Simulation summary

| Formula | Space group | System | Method | Remark | Result |
|---|---|---|---|---|---|
| tetragonal Ge$_9$Si | I$\bar{4}$, No. 82 | - | r2SCAN | - | unit-cell parameter a 8.930 Å; c-axis length 5.647 Å |
| orthorhombic Pt$_2$B | Fddd, No. 70 | neutral H in an interstitial position ($\mathrm{H_{i}}$), 24-atom cell, B-rich | HSE06 | doubtful: it includes the strain energy of another functional's geometry | defect formation enthalpy ΔH$_f$ 0.5 eV |
| tetragonal NaAlSi | P4/nmm, No. 129 | (100) slab, 12.3 Å film | r2SCAN | - | E$_{vac}$ − E$_{CBM}$ 3.3 eV |
| monoclinic Cs$_2$Cd$_2$OSe$_2$ | C2/m, No. 12 | (010) slab, 6.5 Å film | r2SCAN | - | surface formation energy 0.4 J m-2 |
| tetragonal Ag$_2$TeI$_4$ | I4/m, No. 87 | (101) slab, 11.0 Å film | r2SCAN | - | surface formation energy 0.1 J m-2 |
| RhHg2 | P4/mmm | Mg substituting for Hg, 1 in 16 | HSE12s | - | DOS near E$_F$ (about ±0.4 eV) 0.280 states/eV per atom |
| rhombohedral Cd$_2$Zn$_3$S$_2$Te$_3$ | R3m, No. 160 | - | PET-OMat-S (machine-learned potential) | - | c$_{44}$ 13.88 GPa; Poisson's ratio (Voigt–Reuss–Hill average) 0.327; v$_L$ (polycrystal) 3.651 km s⁻¹; polycrystalline transverse sound velocity 1.853 km s⁻¹; θ$_D$ from elastic constants 203.2 K |
| HgZnTe2 | Pna21 | (100) surface, 7.7 Å film | vdW-DF-C09 | - | ionization potential 5.2 eV |